{"formula": "trigonal MoSSeTe2W", "sg": "#156", "case": "biaxially strained by +1.5% in the (0001) plane, cell otherwise fixed", "xc": "DFT-r2SCAN", "mean electron effective mass [m_e]": 0.81}
{"formula": "2H-MoTe2", "sg": "P63/mmc", "case": "at 0.5 GPa", "xc": "DFT-PBEsol", "mean electron effective mass [m_e]": 0.47}
{"formula": "rhombohedral ordered Ge1.5Sn1.5N4", "sg": "#166", "xc": "PBE+D3(BJ)", "mean electron effective mass [m_e]": 0.13}
{"formula": "HfZrO4", "sg": "Pmmn", "case": "at 3 GPa", "xc": "DFT-PBE", "mean electron effective mass [m_e]": 0.90}
{"formula": "Ta3N5", "sg": "Cmcm", "xc": "DFT-PBE", "mean electron effective mass [m_e]": 0.42}
{"formula": "O-form O5P2", "xc": "DFT (LDA)", "mean electron effective mass [m_e]": 0.60}
{"formula": "rhombohedral CdGeMgO6Si", "sg": "#146", "xc": "DFT-PBEsol", "mean electron effective mass [m_e]": 0.30}
{"formula": "orthorhombic CdHg2S5Zn2", "sg": "#44", "case": "(010) biaxial strain, ε = +1.5%", "xc": "DFT-r2SCAN", "mean electron effective mass [m_e]": 0.12}
{"formula": "trigonal MoS3Se5W3", "sg": "#156", "case": "biaxially strained by -3.6% in the (0001) plane, cell otherwise fixed", "xc": "PBE+D3(BJ)", "mean electron effective mass [m_e]": 0.46}
{"formula": "rhombohedral ordered Mg0.5Zn0.5Se", "sg": "#166", "case": "uniaxial strain ε = -1% along [0001]", "xc": "DFT-PBEsol", "remark": "doubtful: the gap is so narrow that the bands may be inverted", "mean electron effective mass [m_e]": 0.21}
{"formula": "rhombohedral Li2NbS6Ta", "sg": "#146", "xc": "DFT (LDA)", "mean electron effective mass [m_e]": 0.51}
{"formula": "HfSn2GeO8", "sg": "Cmm2", "xc": "LDA+U", "mean electron effective mass [m_e]": 0.26}